Calculated properties

Q: What does BEEF-vdW, on RPBE's structures give for the (001) face of Nb<sub>10</sub>O<sub>23</sub> (C2/m, monoclinic)?
A: The adsorption energy of H by BEEF-vdW is 0.34 eV.

Q: What does BEEF-vdW, on RPBE's structures give for the (100) surface of CoGeAs (P21/c)?
A: The adsorption energy of H by BEEF-vdW is -0.10 eV, the adsorption energy of S by BEEF-vdW is -0.96 eV and the adsorption energy of H less that of S by BEEF-vdW is 0.87 eV.

Q: What does BEEF-vdW, on RPBE's structures give for the (01-12) face of Ti<sub>2</sub>TaC<sub>3</sub> (P-3m1, trigonal) (slab: large)?
A: The adsorption energy of H by BEEF-vdW is -0.22 eV.

Q: What does BEEF-vdW, on RPBE's structures give for the (100) face of Ti<sub>7</sub>TaN<sub>8</sub> (Fm-3m, cubic) (slab: large)?
A: The adsorption energy of H by BEEF-vdW is -0.28 eV.

Task: estimate the BEEF-vdW, on RPBE's structures result for the (11-1) face of YHf<sub>5</sub>S<sub>8</sub> (Cm, monoclinic) (slab: large).
Answer: adsorption energy of H by BEEF-vdW -0.14 eV

Task: estimate the BEEF-vdW, on RPBE's structures result for the (001) surface of MoGeSb (P4/nmm).
Answer: adsorption energy of H by BEEF-vdW -0.01 eV, adsorption energy of CH3 by BEEF-vdW 0.83 eV and adsorption energy of H less that of CH3 by BEEF-vdW -0.85 eV

Task: estimate the BEEF-vdW, on RPBE's structures result for the (130) face of Hf<sub>3</sub>GeN (Cmcm, orthorhombic).
Answer: adsorption energy of H by BEEF-vdW -1.25 eV

Q: What does BEEF-vdW, on RPBE's structures give for the (01-12) surface of UN (R-3m) (slab: large)?
A: The adsorption energy of H by BEEF-vdW is 0.12 eV, the adsorption energy of N by BEEF-vdW is -0.12 eV and the adsorption energy of H less that of N by BEEF-vdW is 0.24 eV.

Task: estimate the BEEF-vdW, on RPBE's structures result for the (100) face of Ni<sub>3</sub>IrAs<sub>4</sub>Se<sub>4</sub> (P1, triclinic) (slab: large).
Answer: adsorption energy of H by BEEF-vdW -0.02 eV, adsorption energy of S by BEEF-vdW 0.18 eV and adsorption energy of H less that of S by BEEF-vdW -0.20 eV

Task: estimate the BEEF-vdW, on RPBE's structures result for the (10-1) face of TaMoS<sub>3</sub> (P2<sub>1</sub>/m, monoclinic) (slab: large).
Answer: adsorption energy of H by BEEF-vdW 0.05 eV, adsorption energy of N by BEEF-vdW 0.29 eV and adsorption energy of H less that of N by BEEF-vdW -0.24 eV

Task: estimate the BEEF-vdW, on RPBE's structures result for the (01-18) face of U<sub>4</sub>CN<sub>3</sub> (R-3m, rhombohedral) (slab: large).
Answer: adsorption energy of H by BEEF-vdW -0.25 eV

Task: estimate the BEEF-vdW, on RPBE's structures result for the (10-10) face of MoN (P6<sub>3</sub>/mmc, hexagonal).
Answer: adsorption energy of H by BEEF-vdW -0.55 eV, adsorption energy of N by BEEF-vdW -0.66 eV and adsorption energy of H less that of N by BEEF-vdW 0.11 eV